Calculated properties

| compound | case | functional | remark | principal ⁵¹V hyperfine coupling constant of smallest magnitude [MHz] | intermediate-magnitude principal value of the ⁵¹V hyperfine tensor [MHz] | largest-magnitude principal value of the ⁵¹V hyperfine tensor [MHz] | ⁵¹V isotropic HFCC (core polarisation only) [MHz] |
|---|---|---|---|---|---|---|---|
| 4H-carborundum | defect pair of a hydrogen interstitial defect and substitutional vanadium on the silicon site, 4H polytype, charge +1, spin 1/2, on the quasi-cubic site of Si, about C1 symmetry, nucleus: V with 1 H at 1.85 Å, 4 C at 1.89 to 2.19 Å and 3 Si at 2.55 to 2.62 Å, part of the defect and with the most spin | HSE06 hybrid DFT | transition-metal guests' couplings missed their lab check; the orbital term is left out, and may be large | 8.80 | -56.6 | -292 | -235 |